Task: estimate the HSE06 on r²SCAN geometries result for an O atom (bonded to 3 Ga; to 3 Ga and 1 Zn without the defect; 3.75 Å from the defect) at interstitial H (charge -1; as H on metal; nearest metals In at 1.9 Å, In at 1.9 Å, Ga at 3.2 Å, Ga at 3.2 Å and Zn at 3.3 Å) in InGaZnO₄ in a low-density amorphous state at 4.75 g/cm³ (remark: such values missed their lab check; a learned potential made the glass; usually not the lowest form at this charge; includes a lasting rearrangement of the glass).
Answer: ¹⁷O quadrupolar coupling constant C_Q 5.55 MHz